According to GAM, a neutral vacancy on the Bi sublattice in Hf3Zr3GaBi2 [P-62m] (27-atom cell, from the pure elements) (remark: doubtful: it includes the strain energy of another functional's geometry) has a formation enthalpy of 3.58 eV.
At the GGA-PBEsol level, a neutral native Fe interstitial in α-FeMoO4 [C2/m] (24-atom cell, from the pure elements) shows a formation enthalpy of 2.27 eV.